Simulation summary

Within r2SCAN+U, rhombohedral BaMn(SeO4)2 (R-3) is found to have an avg. Bader charge (Ba) of 1.70 e, an avg. Bader charge (Mn) of 1.64 e, an avg. Bader charge (Se) of 2.94 e and an avg. Bader charge (O) of -1.15 e. orthorhombic germanium(II) selenide (Pmmn) was studied in DFT-r2SCAN, where its avg. Bader charge (Ge) equals 0.71 e and its avg. Bader charge (Se) equals -0.71 e. Within r2SCAN+rVV10, monoclinic C22H14Br2F4N6O2Zn (C2) is found to have an avg. Bader charge (Zn) of 1.10 e, an avg. Bader charge (C) of 0.49 e, an avg. Bader charge (O) of -1.21 e, an avg. Bader charge (N) of -1.32 e, an avg. Bader charge (H) of 0.17 e and an avg. Bader charge (Br) of -0.60 e. hexagonal CaNi2Al9 (P6/mmm) was studied in DFT-r2SCAN, where its avg. Bader charge (Ca) equals 1.37 e, its avg. Bader charge (Ni) equals -4.72 e and its avg. Bader charge (Al) equals 0.90 e. Within r2SCAN+U+rVV10, orthorhombic Rb2MoBr5Cl (Fmm2) is found to have an avg. Bader charge (Rb) of 0.87 e, an avg. Bader charge (Mo) of 1.78 e, an avg. Bader charge (Br) of -0.58 e and an avg. Bader charge (Cl) of -0.61 e. monoclinic UTe2Cl2 (C2/m) was studied in r2SCAN+rVV10, where its avg. Bader charge (U) equals 2.04 e, its avg. Bader charge (Te) equals -0.35 e and its avg. Bader charge (Cl) equals -0.67 e. Within DFT-r2SCAN, orthorhombic MgAgAl (Amm2) is found to have an avg. Bader charge (Mg) of 1.55 e, an avg. Bader charge (Ag) of -1.67 e and an avg. Bader charge (Al) of 0.12 e. Within DFT-r2SCAN, CuInZrS3 (P21/m) is found to have an avg. Bader charge (Cu) of 0.45 e, an avg. Bader charge (In) of 0.74 e, an avg. Bader charge (Zr) of 2.14 e and an avg. Bader charge (S) of -1.11 e. triclinic RbI4Br (P-1) was studied in r2SCAN+rVV10, where its avg. Bader charge (Rb) equals 0.85 e, its avg. Bader charge (I) equals -0.11 e and its avg. Bader charge (Br) equals -0.41 e. BaPdIn4 (Pmma) was studied in DFT-r2SCAN, where its avg. Bader charge (Ba) equals 1.21 e, its avg. Bader charge (Pd) equals -0.92 e and its avg. Bader charge (In) equals -0.07 e. Within DFT-r2SCAN, trigonal MgAg2ZnGa (P3m1) is found to have an avg. Bader charge (Mg) of 1.57 e, an avg. Bader charge (Ag) of -0.90 e, an avg. Bader charge (Zn) of 0.18 e and an avg. Bader charge (Ga) of 0.06 e. Within DFT-r2SCAN, Rb3CoRh2S6 (C2/m) is found to have an avg. Bader charge (Rb) of 0.78 e, an avg. Bader charge (Co) of 0.84 e, an avg. Bader charge (Rh) of 0.60 e and an avg. Bader charge (S) of -0.73 e. orthorhombic Ca2FeRhSn4 (Amm2) was studied in DFT-r2SCAN, where its avg. Bader charge (Ca) equals 1.36 e, its avg. Bader charge (Fe) equals -0.25 e, its avg. Bader charge (Rh) equals -1.13 e and its avg. Bader charge (Sn) equals -0.34 e. Within r2SCAN+U, rhombohedral MgNi2IrO6 (R3) is found to have an avg. Bader charge (Mg) of 1.76 e, an avg. Bader charge (Ni) of 1.36 e, an avg. Bader charge (Ir) of 2.21 e and an avg. Bader charge (O) of -1.12 e. Within DFT-r2SCAN, TiNb14In (P4/mmm) is found to have an avg. Bader charge (Ti) of 0.94 e, an avg. Bader charge (Nb) of -0.01 e and an avg. Bader charge (In) of -0.77 e. monoclinic bismuth orthotantalate (C2/c) was studied in DFT-r2SCAN, where its avg. Bader charge (Bi) equals 2.07 e, its avg. Bader charge (Ta) equals 2.98 e and its avg. Bader charge (O) equals -1.26 e. MnGa (I4/mmm) was studied in DFT-r2SCAN, where its avg. Bader charge (Mn) equals 0.20 e and its avg. Bader charge (Ga) equals -0.20 e. Ba8BiSb3I4 (R-3m) was studied in r2SCAN+rVV10, where its avg. Bader charge (Ba) equals 1.34 e, its avg. Bader charge (Bi) equals -1.80 e, its avg. Bader charge (Sb) equals -1.86 e and its avg. Bader charge (I) equals -0.85 e. monoclinic Na3B3O4(OH)4 (Cc) was studied in DFT-r2SCAN, where its avg. Bader charge (Na) equals 0.89 e, its avg. Bader charge (H) equals 0.62 e, its avg. Bader charge (B) equals 2.42 e and its avg. Bader charge (O) equals -1.55 e. triclinic Nb2SiTe4 (P-1) was studied in r2SCAN+rVV10, where its avg. Bader charge (Nb) equals 1.09 e, its avg. Bader charge (Si) equals -0.06 e and its avg. Bader charge (Te) equals -0.53 e. monoclinic Sc2Co2Zn (C2/c) was studied in DFT-r2SCAN, where its avg. Bader charge (Sc) equals 1.48 e, its avg. Bader charge (Co) equals -1.19 e and its avg. Bader charge (Zn) equals -0.57 e. Within DFT-r2SCAN, A-type Lu2O3 (P-3m1) is found to have an avg. Bader charge (Lu) of 2.17 e and an avg. Bader charge (O) of -1.45 e. Within r2SCAN+U+rVV10, C2H20CuLi2N6O22P6 (P-1) is found to have an avg. Bader charge (H) of 0.55 e. SnNbTe2 (P-6m2) was studied in r2SCAN+rVV10, where its avg. Bader charge (Sn) equals 0.24 e, its avg. Bader charge (Nb) equals 1.10 e and its avg. Bader charge (Te) equals -0.67 e.